Computed values

Task: estimate the r2SCAN meta-GGA result for Ca3Ni2Si2 in Pbcm.
Answer: electric field gradient Vzz at Ni 4.47 ×10²¹ V/m², ηQ(Ni) 0.56, absolute value of the nuclear quadrupole coupling constant of nickel 17.5 MHz and frequency of the uppermost Ni NQR line 9.21 MHz

Q: What does r2SCAN+rVV10 give for In2GeTe in I-42d?
A: The splitting of the top two valence bands is 0.00 eV.

Task: estimate the r2SCAN+rVV10 shifted to the HSE06 gap result for C14H9ClN2O2S in P-1.
Answer: RI at 589 nm (vibration direction 20° from b) 1.59, refractive index at 589 nm for light polarized at 29° to a 2.10 and RI at 589 nm (27° from the c axis) 2.48

Task: estimate the r2SCAN+rVV10 result for C8H13NO3S in P21.
Answer: E_hull 196 meV atom⁻¹, E_coh 4.46 eV per atom and density ρ 1.58 g/cm³

Q: What does r2SCAN+rVV10 give for Ca12Bi4N3Se in Im-3m?
A: The absolute value of the nuclear quadrupole coupling constant of nitrogen is 1.16 MHz, the frequency of the uppermost N NQR line is 0.871 MHz and the electric field gradient Vzz at Se is 0.00 ×10²¹ V/m².

Q: What does HSE06 hybrid DFT give for UHSe in P-6m2?
A: The calculated band gap in one spin channel is 3.00 eV.

Q: What does r2SCAN meta-GGA give for WPt2Ge3 in Pmc21?
A: The real part of the dielectric function at 633 nm is 12 and the dielectric loss factor ε″ at 633 nm wavelength is 21.

Q: What does r2SCAN meta-GGA give for Pd2PtAl3 in P4/mmm?
A: The electric field gradient Vzz at Pd is -0.02 ×10²¹ V/m².

Task: estimate the r2SCAN meta-GGA result for La3Pt6Ga2 in Im-3m.
Answer: density of electronic states at εF 0.51 per eV per atom

Task: estimate the HSE06 hybrid DFT result for Fr2NaFeF6 in Fm-3m.
Answer: calculated minimum vertical gap between the valence and conduction bands 5.33 eV and calculated band gap in the presence of spin-orbit coupling 5.31 eV

Q: What does r2SCAN meta-GGA give for AgGaMo2O8 in P-3m1?
A: The E_hull is 26 meV atom⁻¹, the E_coh is 5.14 eV per atom and the density ρ is 4.72 g/cm³.

Task: estimate the r2SCAN meta-GGA result for Ti5Rh4In in P4/mmm.
Answer: atomic volume 15.7 Å³/atom

Q: What does r2SCAN meta-GGA give for BaSr2LaRh in P4/mmm?
A: The Bader partial charge averaged over Ba sites is 0.32 e, the Bader partial charge averaged over Sr sites is 1.02 e, the Bader partial charge averaged over La sites is 0.48 e and the Bader partial charge averaged over Rh sites is -2.55 e.

Q: What does r2SCAN meta-GGA give for KNa2NiO2 in I4/mmm?
A: The linear pressure coefficient of Eg is -9.6 meV/GPa, the calculated band-gap deformation potential dE_g/d ln V is 0.43 eV, the calculated direct-gap volume deformation potential aV is 0.33 eV, the d ln M/d ln V is 0.14 and the K is 45.1 GPa.

Task: estimate the r2SCAN+U result for MoF3 in R-3c.
Answer: Bader partial charge averaged over Mo sites 2.22 e and Bader partial charge averaged over F sites -0.74 e

Task: estimate the r2SCAN meta-GGA result for Sr5In2Al3Sn in P-6m2.
Answer: ħω_p (intraband, unscreened) 2.32 eV, minimum principal-axis bare plasma energy ħω_p,min 2.27 eV, first (lowest) plasmon energy 11.13 eV, fraction of incident sunlight absorbed by an opaque specimen 46 %, visible light transmission (VLT) through a 10 nm film 25 % and hyperbolic bandwidth 0.00 eV